DFT results

When neutral antisite Sc on the Al sublattice (ScAl) in Sc₆Al₂CN (Fm-3m) (40-atom supercell) is calculated with PBEsol, the density of states within about 0.4 eV of the Fermi level is 0.565 states/eV per atom.
We ran vdW-DF-C09 on Sr₂Ca₂Pt₂Pd (R3m) and found that its density of states within about 0.4 eV of the Fermi level is 0.305 states/eV per atom and its energy of mixing from Ca4Pt2Pd and Sr4Pt2Pd in the R-3m structure is 20.71 meV/atom.